DFT results

DFT-r2SCAN gives ordered Hf0.5Ti0.5Sb0.5P0.5 (P-6m2) (P3m1 order with 5% unlike pairs) a volume of 19.3 Å³ per atom.
DFT-PBEsol gives In2Pd3PCl (R3m) (at 7.5 GPa) a unit cell dimension a of 5.556 angstrom, a c lattice constant of 13.57 angstrom, a crystallographic density D_x of 8.450 g/cm^3, an average nearest-neighbour interatomic distance of 2.418 angstrom, a min. Pd–1NN distance of 2.258 angstrom and a distance from Pd to its farthest first-shell neighbor of 2.798 angstrom.
HSEsol gives ordered Zr0.5Hf0.5N (P4/mmm) a calculated energy gap of 0.00 eV.
DFT-PBE predicts that NbW (Cmmm) has a density of states within about 0.2 eV of the Fermi energy of 0.645 states/eV per atom and a ⟨v_F⟩ of 7.193 10⁵ m/s.
DFT-PBEsol gives a 2D slab of ordered In0.75Ga0.25Se (remark: doubtful) a m_h* (harmonic average over directions) of 7.691 m_0.
DFT-PBE predicts that CdSbScS4 (I-4) (remark: doubtful: it includes the strain energy of another functional's geometry) has a formation enthalpy of -0.78 eV/atom.
DFT-r2SCAN predicts that CrFeRbF6 (Imma) has a magnetic moment per atom of 0.00 μB/atom.
DFT-PBEsol gives zinc-blende GaSb (F-43m) a volume of 28.6 Å³ per atom.